First-principles data

[DFT (PBEsol)] CaIrO3 (Cmcm), +1.6% biaxial strain in the (001) plane: distance from oxygen to the furthest atom in its first coordination sphere = 2.050 angstrom, strain perpendicular to the (001) plane = -0.922 %
[PET-OMat-S (machine-learned potential)] ordered In0.5Al0.5Sb (P3m1, no. 156): min. optical phonon freq. at Γ (imag. as negative) = 36.89 cm^-1
[DFT (PBEsol)] SrCu2O3 (Cmmm), at 1.5 GPa: V/N = 12.8 A^3/atom
[LDA (VWN)] MnFe7 (Cmmm), +1% biaxial strain in the (010) plane, other dimensions held: density of states within about 0.2 eV of the Fermi energy = 1.080 states/eV per atom, spin polarization near EF = 43.05 %, maximum spin magnetic moment on a single atom = 2.162 μ_B
[DFT (PBE)] RuCo3Si8 (C2/m, no. 12): V/N = 13.4 A^3/atom
[DFT (PBEsol)] CsCuO2 (Cmcm, no. 63): min. optical phonon freq. at Γ (imag. as negative) = 54.75 cm^-1
[PET-OMat-S (machine-learned potential)] Hg2Ga (P-62m, no. 189) (remark: without LO-TO splitting): highest phonon wavenumber at q = 0 (without LO–TO splitting) = 87 cm^-1
[HSE06@PBE] ZnGe2HfO5 (P3m1, no. 156) (remark: doubtful: the step to a band edge, which was taken from another method's bands, may not hold here): calculated electronic band gap = 1.95 eV